According to GGA-PBEsol, rutile-phase TiO$_2$ with 1 substitutional Zr on the Ti sublattice per 8-formula-unit supercell ((110) film clamped to the lattice of IrO2, space group Cm, the ideal rutile cell's axes a ≤ b) (remark: not checked against measurements; for one orientation of the dopants; its symmetry isn't settled) has a unit-cell dimension a of 4.518 Å, a b of 4.518 Å, a unit-cell dimension c of 3.154 Å, a V per formula unit of 32.19 Å3 and a maximum angular distortion of the unit cell from 90° of 0.4 °.
At the GGA-PBEsol level, polar orthorhombic (space group No. 29) ZrO$_2$ with Sc on 6.25% of cation sites, compensating V_O on 1.56% and uncompensated V_O on 3.12% of O sites (stress-free, one quasi-random Zr30Sc2O61 cell) (remark: not checked against measurements) shows an a-axis length of 5.244 Å, a lattice parameter b of 5.047 Å and a cell length c of 5.065 Å.
At the DFT-LDA level, lutetium-doped zinc blende Al$_{0.67}$Sc$_{0.33}$N, 12.5 at.% on the cation sublattice (stress-free, one quasi-random Al26Sc16Lu6N48 cell) (remark: not checked against measurements) shows an a-axis length of 4.579 Å.
At the r²SCAN level, polar orthorhombic (Pca21) Hf0.5Zr0.5O2 with Ca on 6.25% of the cation sites and compensating vacancies on 3.12% of the O sites ((111) film at +2% biaxial strain, one quasi-random Hf15Zr15Ca2O62 cell) (remark: not checked against measurements) shows an a-axis length of 5.306 Å, a lattice parameter b of 5.101 Å and a cell length c of 5.148 Å.
At the r²SCAN+rVV10 level, perovskite SrTiO$_3$:Ca (4 Ca_Sr per 8 f.u.) (one quasi-random cell, (001) film at -1% biaxial strain, space group Pm, pseudocubic axes a ≤ b) (remark: not checked against measurements; for one orientation of the dopants) shows a unit-cell dimension a of 3.829 Å, a b of 3.829 Å, a unit-cell dimension c of 3.892 Å and a V per formula unit of 57.06 Å3.
At the r²SCAN level, layered hexagonal (held flat) Al0.67Sc0.33N with Ga on 16.7% of the cation sites (clamped to the wurtzite phase's (0001) plane at -1% biaxial strain, one quasi-random Al24Sc16Ga8N48 cell) (remark: not checked against measurements) shows an a-axis length of 3.240 Å and a cell length c of 4.660 Å.
At the GGA-PBEsol level, a (110)-oriented TiO$_2$/HfO$_2$ superlattice in the rutile structure (1 and 1 cation planes in turn, stress-free, space group Pm, the ideal rutile cell's axes a ≤ b) (remark: not checked against measurements) shows a unit-cell dimension a of 4.743 Å, a b of 4.743 Å, a unit-cell dimension c of 3.103 Å, a V per formula unit of 34.88 Å3 and a maximum angular distortion of the unit cell from 90° of 1.4 °.
At the DFT-LDA level, wurtzite GaN containing 16.7 at.% gadolinium relative to total cations ((0001) film at -3% biaxial strain, one quasi-random Ga40Gd8N48 cell) (remark: not checked against measurements) shows an a-axis length of 3.164 Å and a cell length c of 5.349 Å.
At the r²SCAN level, AlN in the flat-layer P6_3/mmc-type hexagonal structure (planarity imposed), 33.3% of cation sites occupied by In (clamped to the wurtzite phase's (0001) plane at -1% biaxial strain, one quasi-random Al32In16N48 cell) (remark: not checked against measurements) shows an a-axis length of 3.215 Å and a cell length c of 5.126 Å.
At the r²SCAN+rVV10 level, anatase TiO$_2$:Zr (5 Zr_Ti per 8 f.u.) (one quasi-random cell, stress-free, space group P2, the ideal anatase cell's axes a ≤ b) (remark: not checked against measurements) shows a unit-cell dimension a of 3.916 Å, a b of 3.916 Å, a unit-cell dimension c of 10.291 Å, a V per formula unit of 39.46 Å3 and a maximum angular distortion of the unit cell from 90° of 0.3 °.
At the r²SCAN level, Au (Fm-3m) shows a unit cell dimension a of 4.127 Å. Experimentally, Au (Fm-3m) has a = 4.08 Å (fcc).
According to r²SCAN, polar orthorhombic (Pca21) ZrO2 with Gd on 3.12% of the cation sites, Sc on 3.12% of the cation sites and compensating vacancies on 1.56% of the O sites (stress-free, one quasi-random Zr30GdScO63 cell) (remark: not checked against measurements) has an a-axis length of 5.288 Å, a lattice parameter b of 5.085 Å and a cell length c of 5.120 Å.
At the GGA-PBEsol level, the polar Pca2₁ phase of Hf$_{0.5}$Zr$_{0.5}$O$_2$ with 3.12 cat.% Ba and compensating vacancies on 1.56% of O sites ((001) film at -2% biaxial strain, one quasi-random Zr16Hf15BaO63 cell) (remark: not checked against measurements) shows an a-axis length of 5.157 Å, a lattice parameter b of 4.936 Å and a cell length c of 5.154 Å.
At the r²SCAN+rVV10 level, the anatase polymorph of TiO$_2$ with substitution of 2 Ti by V and 2 O by N in every 8 formula units (lowest arrangement found, stress-free, space group P21, the ideal anatase cell's axes a ≤ b) (remark: not checked against measurements) shows a unit-cell dimension a of 3.794 Å, a b of 3.794 Å, a unit-cell dimension c of 9.343 Å, a V per formula unit of 33.63 Å3 and a maximum angular distortion of the unit cell from 90° of 0.3 °.
According to GGA-PBEsol, PtIn2 (Fm-3m) has a unit cell dimension a of 6.3726 Å. In the lab, it shows a = 6.366 Å (cubic).
At the DFT-LDA level, zinc blende GaN with Y on 41.7% of the cation sites (stress-free, one quasi-random Ga28Y20N48 cell) (remark: not checked against measurements) shows an a-axis length of 4.751 Å.